First-principles data

compound & symmetry & system & method & remark & result & lab value \\
\hline
α-Pt$_2$Si & - & Ca$_{\mathrm{Pt}}$, site fraction 1/16 & DFT (PBEsol) & - & substitution energy 1.9 eV & - \\
In3Al2PAs4 & Imm2 & (100) surface, 4.1 Å film & DFT (PBEsol) & - & computed band gap 1.6 eV & - \\
Y$_6$GaAs$_2$ (10$\bar{1}$0) & P$\bar{6}$2m & 6.8 Å thick film & DFT (PBEsol) & - & work function 3.0 eV & - \\
Pd$_2$CuAl$_4$ & P4/mmm & Sn$_{\mathrm{Al}}$, site fraction 1/16 & PET-OMAD-S (machine-learned potential) & - & substitution energy 0.8 eV & - \\
Sr$_2$MgSO$_6$ & Fm$\bar{3}$m & Cu$_{\mathrm{Mg}}$, site fraction 1/4 & r2SCAN meta-GGA & - & computed widest gap near the Fermi level 2.509 eV; computed gap between filled and empty levels 0.000 eV & - \\
Co$_5$Ga$_6$ & C2/m & neutral Co$_{\mathrm{Ga}}$ (12-fold site), cell size N$_{atoms}$ = 33 & DFT-LDA & doubtful: the run may have ended in a false, metastable or unconverged electronic or spin state & density of states within about 0.4 eV of the Fermi level 0.719 states/eV per atom; net spin moment of the cell 0.000 μB; largest spin moment on one atom 0.000 μB & - \\
LaCr$_2$Si$_2$C & P4/mmm & Sb$_{\mathrm{Cr}}$, site fraction 1/8 & HSE06 hybrid DFT & doubtful: the cell isn't fully relaxed & substitution energy -0.8 eV & - \\
chalcopyrite AgAlSe$_2$ & - & C$_{\mathrm{Se}}$, site fraction 1/16 & BEEF-vdW & doubtful: it includes the strain energy of another functional's geometry & substitution energy 4.4 eV & - \\
Hf$_2$Ni$_4$ZnAl & P$\bar{3}$m1 & - & r2SCAN meta-GGA & - & lattice constant a 4.045 Å; lattice constant c 7.968 Å; density 10.06 g/cm³; mean distance to the nearest neighbour 2.492 Å; shortest distance between two atoms 2.432 Å & - \\
Mg$_2$PN$_3$ & Cmc2$_1$ & Ga$_{\mathrm{P}}$, site fraction 1/6 & r2SCAN meta-GGA & - & net spin moment of the cell 2 μB; largest spin moment on one atom 0.358 μB & - \\
Mn2AlB2 & P4/mbm & Ti substituting for Mn, 1 in 12 & DFT (PBEsol) & - & density of states within about 0.4 eV of the Fermi level 0.510 states/eV per atom; spin polarisation near the Fermi level 26.17 %; net spin moment of the cell 4.527 μB; largest spin moment on one atom 0.645 μB & - \\
chalcopyrite CdGeAs$_2$ & I$\bar{4}$2d & - & DFT (PBEsol) & - & bulk modulus 62 GPa & bulk modulus = 70 GPa \\
Mg$_2$Ru$_2$P & P4/mbm & - & HSE06 hybrid DFT & - & density of states within about 0.2 eV of the Fermi level 0.226 states/eV per atom & - \\
Co$_3$Pt$_5$ & Cmmm & neutral V$_{\mathrm{Pt}}$ (site 2 of 3), cell size N$_{atoms}$ = 32 & r2SCAN meta-GGA & doubtful & density of states within about 0.4 eV of the Fermi level 0.816 states/eV per atom; spin polarisation near the Fermi level -46.40 %; net spin moment of the cell 33.03 μB & - \\
Ga4NP2As & P-4m2 & S substituting for As, 1 in 4 & r2SCAN meta-GGA & - & lattice constant a 3.734 Å; lattice constant c 10.46 Å; mean distance from the doped site to its 4 nearest neighbours 2.422 Å; change in volume per atom -0.064 % & - \\
Ca5MgTe4S2 & C2/m & - & SG4 & doubtful: it includes the strain energy of another functional's geometry & formation energy -1.6 eV per atom & - \\
Cu2CdO4 & I41/a & Se substituting for O, 6.25% Se & DD-RSH-CAM & doubtful: the step to a band edge, which was taken from another method's bands, may not hold here & computed widest gap near the Fermi level 1.598 eV; computed gap between filled and empty levels 1.598 eV & - \\
Pt$_5$SSe$_4$Te$_5$ & P3m1 & neutral V$_{\mathrm{Te}}$ (site 4 of 5), 45-site supercell, all Δμ = 0 relative to the elemental phases & r2SCAN meta-GGA & doubtful: it includes the strain energy of another functional's geometry & formation energy 1.1 eV & - \\
ZnAs$_2$F$_{12}$ & P$\bar{1}$ & O$_{\mathrm{F}}$ (site 6 of 6), site fraction 1/36 & rVV10 & - & lattice constant a 4.893 Å; lattice constant b 5.280 Å; lattice constant c 8.537 Å; mean distance from the doped site to its nearest neighbour 1.788 Å; change in volume per atom 0.105 % & - \\
Cs2CuAuI6 & I4/mmm & (100) surface, 4.0 Å film & r2SCAN meta-GGA & - & ionization potential 5.2 eV & - \\
BaSbAsO$_6$ & P312 & - & DFT (PBEsol) & - & mean electron effective mass 0.44 electron masses & - \\
In$_4$Ga$_4$P$_3$As$_5$ & P3m1 & Si$_{\mathrm{Ga}}$ (site 3 of 4), site fraction 1/12 & rev-vdW-DF2 & doubtful: it includes the strain energy of another functional's geometry & substitution energy 1.1 eV & - \\
Zr6PtSb2 & P31m & Ga substituting for Sb, 1 in 12 & DFT (PBEsol) & - & substitution energy 0.9 eV & - \\
Mg$_4$Zr$_3$TiO$_{12}$ & P$\bar{1}$ & - & rigid-ion Morse (force field) & - & shear modulus (Hill average) 97.76 GPa; Young's modulus (Hill average) 247.8 GPa; highest zone-centre vibration of the computed cell 878.8 cm⁻¹; Poisson's ratio (Hill average) 0.267; longitudinal speed of sound in a polycrystal 8.250 km/s; transverse speed of sound in a polycrystal 4.650 km/s & - \\
phi-AgIn2 & I4/mcm & Li substituting for In, 1 in 16 & r2SCAN meta-GGA & - & substitution energy -0.4 eV & - \\
rocksalt PbPo & - & neutral Po$_{\mathrm{Pb}}$, Po-rich case, periodic cell with 32 atoms & DFT-LDA & doubtful & formation energy 0.2 eV & - \\
WReS$_4$ & Pmmn & - & rVV10 & - & volume 18 Å³ per atom & - \\
TaNbCN (11$\bar{2}$0) & P3m1 & 4.5 Å thick film & r2SCAN meta-GGA & - & density of states within about 0.2 eV of the Fermi level 0.639 states/eV per atom & - \\
Y$_2$Au$_2$ZnHg$_2$ & Cm & - & HSE06 hybrid DFT & - & density of states within about 0.4 eV of the Fermi level 0.409 states/eV per atom; energy of mixing from Y2Au2Zn3 and Y2Au2Hg3 in the C2/m structure -7.214 meV/atom & - \\
Ca2MnI6 & - & sheet & HLE16 & - & largest spin moment on one atom 4.619 μB & - \\
CoSe$_2$ (001) & C2/m & 8.0 Å thick film & MACE-MPA-0 (machine-learned potential) & - & surface energy 0.7 J/m² & - \\
P$_4$N$_6$O & Pnnm & As$_{\mathrm{P}}$ (next to 4 N), site fraction 1/16 & r2SCAN meta-GGA & - & computed widest gap near the Fermi level 4.733 eV; computed gap between filled and empty levels 4.733 eV & - \\